formula & case & method & remark & nuclear quadrupole coupling constant C_Q of ¹⁷O [MHz] \\
\hline
InGaZnO4 with an amorphous structure & O atom (bonded to 1 In, 1 Ga and 1 Zn; 2.96 Å from the defect) at interstitial H (charge -1; as a hydroxyl; nearest metals Zn at 2.1 Å, Ga at 2.4 Å, In at 2.5 Å, Zn at 2.6 Å and Zn at 2.7 Å) & HSE06 on r2SCAN geometries & such values missed their lab check; a learned potential made the glass; metals trap two of the electrons, and in HSE06 such forms are almost never as stable as charge +1; includes a lasting rearrangement of the glass & 6.18 \\